sodium yttrium ruthenium hydride (NaYRuH6) (F-43m, No. 216), (111) plane strained biaxially by -2.4%, remaining dimensions unchanged by r2SCAN meta-GGA => mean distance to the nearest neighbour 1.852 Å, shortest distance from Na to its first shell of neighbours 2.414 Å, longest distance from Na to its first shell of neighbours 2.455 Å